Calculated properties

- Rh(acac)2 on Rh(111) precovered with 23.5 × 10¹⁴ B atoms/cm², 1.57 nm² cell, acac: acetylacetonate: rev-vdW-DF2 (remark: the surface itself rearranges; the layer rearranges into a higher form than its reference, and a lower one may exist; the layer has a lower arrangement that the search missed; the search may have missed a lower arrangement of the layer) Bader charge on the adsorbate (net) -3.56 e, work function shift upon adsorption -0.96 eV, highest-frequency harmonic mode of the adsorbate 3059 cm⁻¹
- V_O defect in the interface region of a-Al2O3 on a-SiO2, 3-coordinated site (all Al) in amorphous Al2O3, 2.6 Å away from interface 1: HISS (remark: one site in one model; a nearby site is lower; a lower state of another sort isn't counted; not converged with the cell's size; a lower structure may be missing; the same calculation in HSE06 missed its lab check) spacing of the (q/q−1) and (q+1/q) charge transition levels, U_eff = ε(q/q−1) − ε(q+1/q), at q = +1 1.17 eV
- As1 Ga1 in F-43m, P substituting for As at the (110) antiphase boundary, boundary with a lateral offset from the ideal structure, 0 charge state, energy at its bulk site set to zero: PBEsol on rescaled r2SCAN geometries (VASP) (remark: not checked against measurements; the reference site may not be converged) relative energy of the site adjacent to 1 As and 3 Ga atoms at a distance of 1.1 Å from the middle of the fault 0.022 eV, relative energy of the site adjacent to 4 gallium atoms at a distance of 3.0 Å from the middle of the fault -0.022 eV
- gaseous Ta(NtBu)(NMe2), name: (tert-butylimido)(dimethylamido)tantalum: r2SCAN-D4//ωB97X-D3(BJ) singlet–triplet electronic energy gap (ET − ES) 0.31 eV